First-principles data

With DFT (r2SCAN), we obtain for a Zn atom (bonded to 4 O; 2.69 Å from the defect) at an O vacancy (charge 0; the missing O was bonded to 1 Ga and 3 Zn; nearest metals Ga at 1.5 Å, Zn at 1.5 Å, Zn at 2.6 Å, Zn at 2.7 Å and Ga at 3.6 Å) in amorphous form of InGaZnO4 (remark: such values missed their lab check; a learned potential made the glass; the sign means little, as η is near 1) a ⁶⁷Zn quadrupole coupling constant (C_Q) of 27.8 MHz and an asymmetry ηQ of the quadrupole coupling tensor of 0.91.
Calculations on a Zn atom (bonded to 4 O; 2.09 Å from the defect) at an O vacancy (charge 0; the missing O was bonded to 1 Ga and 3 Zn; nearest metals Zn at 2.1 Å, Zn at 2.1 Å, Zn at 2.5 Å, Ga at 2.6 Å and Ga at 3.1 Å) in amorphous In-Ga-Zn oxide (In:Ga:Zn = 1:3:6) with LAK on r2SCAN geometries (remark: such values missed their lab check; a learned potential made the glass) yield a ⁶⁷Zn quadrupole coupling constant (C_Q) of 41.5 MHz.
Calculations on a Zn atom (bonded to 4 O; 2.54 Å from the defect) at interstitial H (charge -1; as a hydroxyl; nearest metals Zn at 2.2 Å, Ga at 2.3 Å, Zn at 2.5 Å, Zn at 2.6 Å and Zn at 2.7 Å) in a-Ga-Zn-O (cation ratio Ga:Zn = 1:5) with LAK on r2SCAN geometries (remark: such values missed their lab check; a learned potential made the glass; metals trap two of the electrons, and in HSE06 such forms are almost never as stable as charge +1; includes a lasting rearrangement of the glass) yield a ⁶⁷Zn quadrupole coupling constant (C_Q) of -29.7 MHz.
Calculations on a Zn atom (bonded to 4 O at 1.89 to 2.20 Å) in amorphous mixed oxide of indium, gallium and zinc in the atomic proportions 2:1:1 (defect-free, quenched sample 4) with LAK on r2SCAN geometries (remark: such values missed their lab check; a learned potential made the glass) yield a ⁶⁷Zn quadrupole coupling constant (C_Q) of 28.6 MHz.
With DFT (r2SCAN), we obtain for a Zn atom (bonded to 4 O; 2.40 Å from the defect) at an O vacancy (charge 0; the missing O was bonded to 2 In and 2 Zn; nearest metals Zn at 1.7 Å, In at 2.0 Å, In at 2.1 Å, Zn at 2.4 Å and In at 3.2 Å) in amorphous mixed oxide of indium, gallium and zinc in the atomic proportions 1:1:2 (remark: such values missed their lab check; a learned potential made the glass) a ⁶⁷Zn quadrupole coupling constant (C_Q) of 26.8 MHz and an asymmetry ηQ of the quadrupole coupling tensor of 0.66.
Calculations on a Zn atom (bonded to 5 O; 3.75 Å from the defect) at interstitial H (charge -1; as H on metal; nearest metals In at 1.8 Å, Zn at 2.3 Å, In at 2.8 Å, Zn at 3.0 Å and Zn at 3.1 Å) in amorphous mixed oxide of indium, gallium and zinc in the atomic proportions 4:2:3 with LAK on r2SCAN geometries (remark: such values missed their lab check; a learned potential made the glass; usually not the lowest form at this charge) yield a ⁶⁷Zn quadrupole coupling constant (C_Q) of -10.0 MHz.
With LAK on r2SCAN geometries, we obtain for a Zn atom (bonded to 4 O; to 5 O without the defect; 2.05 Å from the defect) at an O vacancy (charge +2; the missing O was bonded to 4 Zn; nearest metals Zn at 2.1 Å, Zn at 2.5 Å, Zn at 2.6 Å, Zn at 2.7 Å and Zn at 3.7 Å) in a-In-Zn-O (cation ratio In:Zn = 1:5) (remark: such values missed their lab check; a learned potential made the glass; includes a lasting rearrangement of the glass) a ⁶⁷Zn quadrupole coupling constant (C_Q) of 15.8 MHz.
With DFT (r2SCAN), we obtain for a Zn atom (bonded to 4 O; 3.51 Å from the defect) at an O vacancy holding two H (charge +2; as one H on metal and a hydroxyl; the missing O was bonded to 1 In and 3 Zn; nearest metals Zn at 1.9 Å, Zn at 2.0 Å, Zn at 2.4 Å, In at 2.6 Å and Ga at 3.1 Å) in amorphous mixed oxide of indium, gallium and zinc in the atomic proportions 1:1:4 (remark: such values missed their lab check; a learned potential made the glass) a ⁶⁷Zn quadrupole coupling constant (C_Q) of -39.5 MHz and an asymmetry ηQ of the quadrupole coupling tensor of 0.69.